First-principles data

[HSE06] polar-face SiO2/4H-SiC interface model 4, C atom (bonded to 3 C at 1.63 to 1.64 Å and 1 Cl at 1.79 Å; bonded to the added Cl; 0.9 Å into the 4H-SiC from the interface at the Si face (0001) of 4H-SiC) at a C dangling bond (backed by three C, a C on a Si site of the top layer) with added Cl (charge 0; at the interface at the Si face (0001) of 4H-SiC) in a stack (remark: one small model of the interface): intrinsic-atomic-orbital (IAO) charge of C (ground state) = 0.09 e